Computed values

1. TaMn2Ga (Fm-3m), Nb substituting for Ta, 1 in 8: PET-OMat-S (machine-learned potential) ΔE_sub 0.1 eV
2. FeCoAl2 (No. 51), Sn_Al defect (next to 2 Co and 6 Fe), 1/16 substitution: r²SCAN (remark: doubtful: the cells may be in different spin or electronic states, so their differences needn't come from the stated change) ΔE_sub 1.0 eV
3. Cu2Sb-type MnAlGe (P4/nmm), Ti substituting for Mn, 1 in 8: r²SCAN ΔE_sub -0.5 eV
4. Hf3Zn3N (Fd-3m), Sb substituting for Hf, 1 in 12: r²SCAN ΔE_sub 2.9 eV
5. SnGe5 (No. 25), Sb_Ge defect (site 4 of 7), 1/20 substitution: LDA (remark: doubtful: it includes the strain energy of another functional's geometry) ΔE_sub 0.7 eV
6. ZrGe2Si3N8 (Imm2), O substituting for N (next to 1 Ge and 3 Si), 1 in 16: MACE-MPA-0 (machine-learned potential) ΔE_sub -2.4 eV
7. Zn2InPN4 (No. 31), Hg_In defect, 1/4 substitution: PBEsol ΔE_sub 3.0 eV
8. Ga5Al2PAs6 (No. 119), Te_As defect (site 2 of 3), 1/12 substitution: r²SCAN (remark: doubtful) ΔE_sub 1.5 eV